Simulation summary

[SevenNet-0 (machine-learned potential)] rock-salt AgCl, neutral Va_Ag, 32-atom simulation cell, Cl-rich chemical potentials: defect formation enthalpy ΔH_f = -1.16 eV
[LDA] Zr2S3Se (No. 156), neutral Va_S (site 1 of 3), 24-atom host supercell, chemical potentials taken from the elemental phases (remark: doubtful: it includes the strain energy of another functional's geometry): defect formation enthalpy ΔH_f = 2.28 eV